Formula  Symmetry  System  Functional  Remark  Result
VSe  P63/mmc  -  Meep, on r²SCAN with the gap of HSE06  -  polarization extinction ratio (PER) of the wire grid at 365 nm 20.2 dB; TM transmittance of the wire-grid polarizer at 365 nm 69 %
La4ScTe5  #166  -  Meep, on r²SCAN+rVV10  -  polarization extinction ratio (PER) of the wire grid at 365 nm 10.4 dB; TM transmittance of the wire-grid polarizer at 365 nm 78 %
Mn2Ir  Cmcm  -  Meep, on r²SCAN  -  polarization extinction ratio (PER) of the wire grid at 365 nm 37.2 dB; TM transmittance of the wire-grid polarizer at 365 nm 67 %
BaSrMo2O6  #225  -  Meep, on r²SCAN  -  polarization extinction ratio (PER) of the wire grid at 365 nm 0.7 dB; TM transmittance of the wire-grid polarizer at 365 nm 93 %
Cr2TiTe4  #12  -  Meep, on r²SCAN  -  polarization extinction ratio (PER) of the wire grid at 365 nm 24.4 dB; TM transmittance of the wire-grid polarizer at 365 nm 66 %
Zr2Fe3Ni4  #12  -  Meep, on r²SCAN  -  polarization extinction ratio (PER) of the wire grid at 365 nm 33.7 dB; TM transmittance of the wire-grid polarizer at 365 nm 67 %
Lu4AgHg3  I4/mmm  -  Meep, on r²SCAN+rVV10  -  polarization extinction ratio (PER) of the wire grid at 365 nm 25.1 dB; TM transmittance of the wire-grid polarizer at 365 nm 66 %
Ni2PtGa  #123  -  Meep, on r²SCAN  -  polarization extinction ratio (PER) of the wire grid at 365 nm 24.2 dB; TM transmittance of the wire-grid polarizer at 365 nm 66 %
Sr4Zn3Si5  P-6m2  -  Meep, on r²SCAN  -  polarization extinction ratio (PER) of the wire grid at 365 nm 25.5 dB; TM transmittance of the wire-grid polarizer at 365 nm 65 %
Os2TaAl  #225  gap: HSE06, wavelength: 365, period: 100, width: 30, height: 200  Meep, on r²SCAN  a lower bound  polarization extinction ratio (PER) of the wire grid at 365 nm 65.8 dB
BaPdPtSb2  #129  gap: HSE06, wavelength: 365, period: 100, width: 30, height: 150  an index that was given by hand  with an index that was given by hand  polarization extinction ratio (PER) of the wire grid at 365 nm 24.1 dB; TM transmittance of the wire-grid polarizer at 365 nm 65 %; optical constant n of the film at a wavelength of 365 nm 2.02; film extinction coefficient at 365 nm 2.47
ScTaRu2  #225  -  Meep, on r²SCAN  -  polarization extinction ratio (PER) of the wire grid at 365 nm 46.9 dB; TM transmittance of the wire-grid polarizer at 365 nm 61 %